{"formula": "calcium carbonate-IIIb(010) surface", "case": "film thickness 12.1 Å", "xc": "LDA", "remark": "doubtful: it includes the strain energy of another functional's geometry", "surface energy [J/m2]": 0.59, "observed": "CaCO3 (R-3c): surface energy = 0.23 J/m² (single crystal, 298 K)"}
{"formula": "MgCd₂Hg₂Te₅", "sg": "Cm", "case": "Cd-site vanadium (site 2 of 2), 1 in every 6 substituted", "xc": "HISS", "remark": "doubtful", "theoretical widest gap near the Fermi level [eV]": 1.324}
{"formula": "C54 titanium disilicide", "sg": "Fddd", "case": "Ti-site Rh, doped with 12.5% rhodium", "xc": "PBEsol", "density of states within about 0.4 eV of the Fermi level [states/eV per atom]": 0.392}
{"formula": "In₄GaTe₃Se₂(112̄0) surface", "sg": "R3̄m", "case": "film thickness 8.4 Å", "xc": "PBEsol", "work function [eV]": 4.47}
{"formula": "h-BN", "sg": "P63/mmc", "xc": "LDA", "theoretical widest gap near the Fermi level [eV]": 4.016, "theoretical gap between filled and empty levels [eV]": 4.016, "observed": "band gap = 5.97 eV (h-BN, approximate)"}
{"formula": "Ti₄MoC₄N", "sg": "R3̄m", "case": "N-site O, 1 in every 4 substituted", "xc": "HSE06", "substitution energy [eV]": -1.54}
{"formula": "TiTaWMo", "sg": "F-43m", "xc": "r2SCAN+SOC", "density of states within about 0.4 eV of the Fermi level [states/eV per atom]": 1.153}
{"formula": "CaAgF₄(110) surface", "sg": "I4₁/a", "case": "film thickness 8.1 Å", "xc": "r2SCAN", "electron affinity [eV]": 7.31}